Computed values

[GGA-PBEsol] BaCuAl2 (R-3m): ρ_0λ along c = 19.30 10⁻¹⁶ Ω m², Hill-averaged Poisson ratio = 0.241, longitudinal wave speed c_L in a polycrystal = 4.445 km s⁻¹, polycrystalline transverse sound velocity = 2.597 km s⁻¹, Debye temperature from elastic constants = 297.8 K
[GGA-PBEsol] LaSi2 (P6/mmm): ρ_0λ along c = 12.72 10⁻¹⁶ Ω m²
[r²SCAN] BaSr2AlO (P4/mmm), on the lattice of BaSr2InO: ρ_0λ along c = 29.84 10⁻¹⁶ Ω m²
[r²SCAN] LaZn3Si (I4mm): ρ_0λ along c = 32.10 10⁻¹⁶ Ω m²
[r²SCAN] tetragonal Au3Hf2Li (P4mm): ρ_0λ along c = 43.81 10⁻¹⁶ Ω m²
[r²SCAN] tetragonal CuLaSn3 (I4mm): ρ_0λ along c = 42.96 10⁻¹⁶ Ω m²
[r²SCAN] tetragonal AgCaMg (I4mm): ρ_0λ along c = 15.95 10⁻¹⁶ Ω m²
[GGA-PBEsol] tetragonal Al2RuW (P4/mmm): ρ_0λ along c = 15.08 10⁻¹⁶ Ω m²